{"compound": "molybdenum mononitride (MoN)", "space_group": "No. 194", "system": "at 6 GPa", "method": "mBEEF", "density of states within about 0.2 eV of the Fermi level [states/eV per atom]": 0.341}
{"compound": "Mo2AuC", "space_group": "R-3m", "method": "SOGGA", "volume [Å³/atom]": 13.5}
{"compound": "Ni₃Ba", "space_group": "No. 166", "system": "-2% uniaxial strain along [0001]", "method": "OFR2", "volume [Å³/atom]": 18.5}
{"compound": "tetragonal lead titanate", "space_group": "No. 99", "system": "+4.5% biaxial strain in the (110) plane", "method": "r2SCANh", "calculated band gap [eV]": 2.84}
{"compound": "SbS₂", "space_group": "No. 5", "method": "rVV10", "remark": "without LO-TO splitting", "highest zone-center phonon [cm-1]": 446}
{"compound": "CdCu₂SiS₂Se₂", "space_group": "No. 42", "method": "SevenNet-l3i5 (machine-learned potential)", "bulk modulus [GPa]": 64}
{"compound": "HgAg₂SiTe₄", "space_group": "No. 121", "method": "mBJ", "electron effective mass [m_e]": 0.10}
{"compound": "NbMo2Si6", "space_group": "C222", "system": "-2% biaxial strain in the (001) plane", "method": "SevenNet-0 (machine-learned potential)", "lowest optical phonon at the zone centre (negative if imaginary) [cm⁻¹]": 93.33}
{"compound": "LiNaH₄O₂BrI", "space_group": "No. 6", "method": "r²SCAN", "highest zone-centre vibration of the computed cell [cm⁻¹]": 3577}
{"compound": "TiSi3O8", "space_group": "C2/m", "method": "PET-OMAD-S (machine-learned potential)", "remark": "without LO-TO splitting", "highest zone-center phonon [cm-1]": 872}
{"compound": "Y3Cu", "space_group": "P4/mmm", "method": "LDA (VWN)", "density of states within about 0.2 eV of the Fermi level [states/eV per atom]": 1.389, "mean Fermi velocity [10⁵ m/s]": 2.376}
{"compound": "chalcopyrite ZnSiAs2", "space_group": "I-42d", "system": "at 0.5 GPa", "method": "r²SCAN", "volume [Å³/atom]": 21.3}
{"compound": "Co₃IrRu₂Ta₂", "space_group": "No. 12", "method": "r²SCAN", "density of states within about 0.2 eV of the Fermi level [states/eV per atom]": 0.856}
{"compound": "BiZn₄CsAs₂", "space_group": "No. 123", "system": "at 2 GPa", "method": "SCAN", "density of states within about 0.2 eV of the Fermi level [states/eV per atom]": 0.093}
{"compound": "Al₃Ga₂InSb₆", "space_group": "No. 156", "method": "r2SCAN+SOC", "formation energy [eV/atom]": -0.23}
{"compound": "SnPt₃", "space_group": "No. 194", "method": "r²SCAN", "density of states within about 0.2 eV of the Fermi level [states/eV per atom]": 0.510}